Computed values

Task: estimate the PET-OMAD-S (machine-learned potential) result for Be2Si2Bi3Sb [C2].
Answer: E_form 0.27 eV per atom

Q: What does PBEsol give for MgZnSe2 (magnesium zinc selenide) [P3m1]?
A: The electron effective mass m* is 0.13 m₀.